Calculated properties

Within r2SCAN on HSE06 geometries, S_N-Va_N in cubic BN (space group F-43m, cubic) (charge +1, spin 1/2, about Cs symmetry, nucleus: B with 4 N at 1.55 to 1.56 Å, 2.48 Å from the atom with the most spin, mean of 3 alike) (remark: a lower, rearranged state exists; in a test radical the isotropic part was over 25% off the all-electron value) is found to have an isotropic ¹¹B hyperfine coupling constant of 9.17 MHz and a b(¹¹B) (A∥ = a + 2b) of 1.06 MHz.